When the gas-phase reaction MoO2Br2 + SiH4 → MoO2HBr + SiH3Br is calculated with CCSD(T)//PBE0-D3(BJ) (remark: not checked against measurements), the reaction enthalpy at 298 K is 55.1 kJ/mol.
We ran CCSD(T)//ωB97X-D3(BJ) on the bimolecular gas-phase exchange TiCl₄ + AlH₃ → TiHCl₃ + AlH₂Cl (remark: not checked against measurements) and found that its reaction enthalpy at 298 K is 8.9 kJ/mol.
When the gas-phase reaction Hf(MeCp)2Me(OMe) + NH3 → Hf(MeCp)Me(NH2)(OMe) + MeCpH is calculated with ωB97M-V//PBE0-D3(BJ) (remark: not checked against measurements), the reaction enthalpy at 298 K is 72.2 kJ/mol, the Gibbs energy of reaction at 298 K and 1 bar is 55 kJ/mol, the Gibbs energy of reaction at 500 K and 1 bar is 42 kJ/mol and the Gibbs energy of reaction at 700 K and 1 bar is 29 kJ/mol.
We ran ωB97M-V//PBE0-D3(BJ) on the gas-phase reaction MoCp2H2 + H2 → MoCpH3 + CpH (remark: not checked against measurements; unsure, as CCSD(T) disagrees; a ground state's spin is unsure) and found that its reaction enthalpy at 298 K is 318.2 kJ/mol, its Gibbs energy of reaction at 298 K and 1 bar is 286 kJ/mol, its Gibbs energy of reaction at 500 K and 1 bar is 265 kJ/mol and its Gibbs energy of reaction at 700 K and 1 bar is 244 kJ/mol.
When the gas-phase reaction AsCl3 + H2O → AsCl2(OH) + HCl is calculated with PBE0-D3(BJ) (remark: not checked against measurements), the reaction enthalpy at 298 K is 20.0 kJ/mol and the reaction entropy at 298 K and 1 bar is 3 J/(mol K).
We ran ωB97M-V//ωB97X-D3(BJ) on the oxidative addition step Ir(acac)(CO)₂ (g) + CH₃CH₂I (g) → Ir(C₂H₅)(acac)I(CO)₂ (g) (acac: acetylacetonate) (remark: this method missed its lab check on transition metals' reaction enthalpies; the path may end in a higher isomer of the product) and found that its reaction enthalpy at 298 K is -75.2 kJ/mol, its Gibbs energy of reaction at 100 °C and 1 bar is -5.8 kJ/mol, its Gibbs energy of reaction at 200 °C and 1 bar is 13.8 kJ/mol, its Gibbs energy of reaction at 300 °C and 1 bar is 33.3 kJ/mol and its Gibbs energy of reaction at 400 °C and 1 bar is 52.7 kJ/mol.
We ran optB88-vdW//PBE0-D3(BJ) on the gas-phase reaction Zn(C2H5)(dmap) → Zn(dmap) + C2H5 (dmap: 1-dimethylamino-2-propoxide) (remark: not checked against measurements) and found that its reaction enthalpy at 298 K is 270.8 kJ/mol.
When the gas-phase reaction Ti(C5Me5)(OMe)3 + NH3 → Ti(NH2)(OMe)3 + C5Me5H is calculated with ωB97M-V//PBE0-D3(BJ) (remark: not checked against measurements), the reaction enthalpy at 298 K is 74.9 kJ/mol, the Gibbs energy of reaction at 298 K and 1 bar is 57 kJ/mol, the Gibbs energy of reaction at 500 K and 1 bar is 44 kJ/mol and the Gibbs energy of reaction at 700 K and 1 bar is 32 kJ/mol.
We ran ωB97M-V//ωB97X-D3(BJ) on the protolytic cleavage of a ligand from TaCl₅ by (CH₃)₃CNH₂ yielding Ta((CH₃)₃CNH)Cl₄ and HCl in the gas phase (remark: this method missed its lab check on transition metals' reaction enthalpies) and found that its reaction enthalpy at 298 K is 10.4 kJ/mol, its Gibbs energy of reaction at 100 °C and 1 bar is 18.1 kJ/mol, its Gibbs energy of reaction at 200 °C and 1 bar is 20.6 kJ/mol, its Gibbs energy of reaction at 300 °C and 1 bar is 23.0 kJ/mol and its Gibbs energy of reaction at 400 °C and 1 bar is 25.3 kJ/mol.
We ran PBE0-D3(BJ)//ωB97X-D3(BJ) on the gas-phase oxidative-addition pathway from PtCl₂(CO) + HCl to PtHCl₃(CO) (remark: the same calculation in ωB97M-V missed its lab check on transition metals' reaction enthalpies) and found that its reaction enthalpy at 298 K is 0.2 kJ/mol.
When the gas-phase reaction MoOCl4 + cyclo[OSiH2OSiH2OSiH2OSiH2] → MoO(OSiH2OSiH2OSiH2OSiH2Cl)Cl3 (second reactant: a molecular model of a siloxane ring of four Si; surface modeled: silica) is calculated with ωB97M-V//ωB97X-D3(BJ) (remark: not checked against measurements; the new group bends back onto the metal, which a surface may not allow), the reaction enthalpy at 298 K is -42.4 kJ/mol, the Gibbs energy of reaction at 100 °C and 1 bar is 28.7 kJ/mol, the Gibbs energy of reaction at 200 °C and 1 bar is 47.6 kJ/mol, the Gibbs energy of reaction at 300 °C and 1 bar is 66.2 kJ/mol and the Gibbs energy of reaction at 400 °C and 1 bar is 84.6 kJ/mol.
When the gas-phase reaction GaCl2(OiPr) → GaCl2(OH) + propene is calculated with CCSD(T)//PBE0-D3(BJ) (remark: not checked against measurements), the reaction enthalpy at 298 K is 58.9 kJ/mol.
When the gas-phase protolysis Pt(MeCp)(CH3)3 + HI → Pt(CH3)3I + MeCpH (MeCpH: 1-methylcyclopentadiene) is calculated with PBE0-D3(BJ)//ωB97X-D3(BJ) (remark: the same calculation in ωB97M-V missed its lab check on transition metals' reaction enthalpies), the reaction enthalpy at 298 K is 7.5 kJ/mol.
We ran CCSD(T)//PBE0-D3(BJ) on the gas-phase reaction Al(CH3CH2CH2CH2)(CH3)2 → Al(CH3CH2CH2CH2)(CH3) + CH3 (remark: not checked against measurements) and found that its reaction enthalpy at 298 K is 345.8 kJ/mol.
We ran PBE0-D3(BJ) on the gas-phase reaction GeMe4 + HF → GeMe3F + CH4 and found that its reaction enthalpy at 298 K is -91.9 kJ/mol and its reaction entropy at 298 K and 1 bar is 9 J/(mol K).
When the reaction of WF₆ with CH₃OH to form W(CH₃O)F₅ and HF in the gas phase is calculated with CCSD(T)//ωB97X-D3(BJ) (remark: the same calculation in ωB97M-V missed its lab check on transition metals' reaction enthalpies), the reaction enthalpy at 298 K is -27.5 kJ/mol.